Simulation summary

Ba6CeO8 (Fm-3m, #225) / a learned potential, Reuss's bound at 300 K, on a structure that the potential relaxed and DFT didn't / Reuss bulk modulus at 300 K by a learned potential 74.7 GPa
Mg3NbNi8Ga4 (Pm-3m) / a learned potential, Reuss's bound at 300 K, on a structure that the potential relaxed and DFT didn't / Reuss bulk modulus at 300 K by a learned potential 129.3 GPa